At the EAM (force field) level, Au5Fe (Cmmm, No. 65) (remark: without LO-TO splitting) shows a maximum zone-center phonon frequency (no LO-TO splitting) of 177 1/cm.
According to WC, ordered NaMg0.5Zn0.5BN2 (C222, No. 21) has an electron effective mass of 0.43 m0.